DFT results

Mo((CH3)3CN)2(N(CH3)2)2 adsorbed on Mo(110) precovered with 2.3 (CH3)3CN per nm², 1.75 nm² cell; rev-vdW-DF2; minimum adsorbate–surface H–Mo distance 2.15 Å